{"compound": "Rb4LiSiO4", "space_group": "I-4", "system": "(130) surface", "method": "PBE", "work function [eV]": 1.5}
{"compound": "Heusler Ni2ZnGe", "system": "(110) facet, no spin", "method": "PBE", "work function [eV]": 4.7}
{"compound": "NbSeS", "space_group": "P63/mmc", "system": "(0001) surface", "method": "PBE", "work function [eV]": 5.6}
{"compound": "Y3PbB", "space_group": "Pm-3m, No. 221", "system": "(110) facet", "method": "r2SCAN", "work function [eV]": 2.4}
{"compound": "RhZn", "space_group": "Pm-3m", "system": "(110) surface", "method": "r2SCAN", "work function [eV]": 4.8}
{"compound": "CaAuPb", "space_group": "Pnma, No. 62", "system": "(101) facet", "method": "r2SCAN", "work function [eV]": 3.3}
{"compound": "Ba2Y4Rh11", "space_group": "P-3m1, No. 164", "system": "(0001) facet", "method": "PBE", "work function [eV]": 1.8}
{"compound": "HfAu2", "space_group": "I4/mmm", "system": "(110) surface", "method": "r2SCAN+rVV10", "work function [eV]": 4.6}
{"compound": "SmPtGe", "space_group": "Pnma, No. 62", "system": "(210) facet", "method": "r2SCAN", "work function [eV]": 3.5}
{"compound": "LaPt2Sn2", "space_group": "P4/nmm, No. 129", "system": "(201) facet", "method": "r2SCAN", "work function [eV]": 3.8}
{"compound": "ScO", "space_group": "Fm-3m", "system": "(210) surface", "method": "PBE", "work function [eV]": 2.8}
{"compound": "KBeP", "space_group": "P4/nmm, No. 129", "system": "(001) facet", "method": "r2SCAN+rVV10", "work function [eV]": 1.6}
{"compound": "La3TiSb5", "space_group": "P63/mcm, No. 193", "system": "(11-22) facet", "method": "r2SCAN+rVV10", "work function [eV]": 4.1}
{"compound": "CsPt2B2", "space_group": "I4/mmm, No. 139", "system": "(101) facet", "method": "r2SCAN+rVV10", "work function [eV]": 3.9}
{"compound": "HfHg2B", "space_group": "P-3m1, No. 164", "system": "(0001) facet", "method": "r2SCAN", "work function [eV]": 4.6}
{"compound": "RaAuBi", "space_group": "P-6m2, No. 187", "system": "(11-22) facet", "method": "r2SCAN+rVV10", "work function [eV]": 3.4}
{"compound": "SrAgGe", "space_group": "Pnma, No. 62", "system": "(101) facet", "method": "PBE", "work function [eV]": 2.6}
{"compound": "ZrGeTe", "space_group": "I4/mmm, No. 139", "system": "(001) facet", "method": "r2SCAN", "work function [eV]": 4.8}
{"compound": "Hg5In5Sb6Te4", "space_group": "P-4m2", "system": "(001) surface", "method": "PBE", "work function [eV]": 5.0}
{"compound": "Cu2ScS2", "space_group": "P-3m1, No. 164", "system": "(01-11) facet", "method": "r2SCAN+rVV10", "work function [eV]": 3.5}
{"compound": "Y2Sn", "space_group": "P63/mmc, No. 194", "system": "(11-20) facet", "method": "r2SCAN", "work function [eV]": 3.4}
{"compound": "RbIr2B2", "space_group": "I4/mmm, No. 139", "system": "(001) facet", "method": "r2SCAN", "work function [eV]": 1.4}
{"compound": "Cr2B", "space_group": "I4/mcm", "system": "(101) surface, no spin", "method": "PBE", "work function [eV]": 4.2, "measured": "Cr2B (phase not stated): work function 2.58 eV (298 K)"}
{"compound": "LaHfIr2", "space_group": "Cmcm, No. 63", "system": "(010) facet", "method": "r2SCAN+rVV10", "work function [eV]": 2.6}